Calculated properties

Within scalar-relativistic ωB97M-V, the Lu + Re system (two neutral atoms in free space) (lowest-lying state found, classical elastic scattering, repulsive part of the interaction, vs. relative kinetic energy) (remark: not checked against measurements) is found to have a transport cross-section σtr at E = 100 eV of 4.95 Å², a transport cross-section σtr at E = 300 eV of 3.39 Å², a transport cross-section σtr at E = 1000 eV of 2.08 Å² and a transport cross-section σtr at E = 3000 eV of 1.25 Å².